First-principles data

Crystal & Symmetry & Method & Modulus of rigidity [GPa] & Elastic modulus (E) [GPa] \\
\hline
chalcopyrite copper indium sulfide & - & r2SCAN+rVV10 & 26 & 71 \\
GaLa3O & Pm-3m & r2SCAN+rVV10 & 40 & 102 \\
In2Lu4O9 & P-3c1 & r2SCAN+rVV10 & 70 & 184 \\
Mg3BN3 & P63cm & r²SCAN & 42 & 112 \\
InAsTe3 & P21/c & r²SCAN & 10 & 25 \\
BiAgMg & F-43m & r2SCAN+rVV10 & 18 & 49 \\
MoTeSe & P-3m1 & r2SCAN+D4 & 30 & 72 \\
Mg2BaO3 & Cmc21 & r²SCAN & 37 & 98 \\
CrNb3S6 & P6322 & r²SCAN & 72 & 170 \\
Ni13Ti3 & P4/mmm & GGA-PBEsol & 104 & 269 \\
NiAs-type scandium monotelluride & - & GGA-PBEsol & 38 & 96 \\
Nb4TaSb2 & I4/mmm & r2SCAN+rVV10 & 47 & 117 \\
Hf2ReAg & P4/mmm & r2SCAN+rVV10 & 62 & 164 \\
Ta3SiN & Cmcm & r²SCAN & 132 & 339 \\
FeMn2O5 & Cmcm & r2SCAN+U & 68 & 180 \\
ZnScY & P4/nmm & GGA-PBEsol & 33 & 84 \\